Calculated properties

According to MS2, RbLaF$_4$ [P4/mmm] (remark: doubtful) has a hole effective mass (harmonic mean over directions) of 2.829 m₀.
At the PBEsol level, K$_2$CuF$_2$Br$_2$ [C2/m] shows a lowest optical-branch frequency at the BZ center (negative for an imaginary mode) of -80.15 1/cm.
According to r²SCAN, AgY$_4$Ga$_3$ [P4/mmm] has a computed energy gap of 0.00 eV.
According to TASK, La2ScAlO6 [P-6m2] has an effective mass of electrons of 0.59 m₀.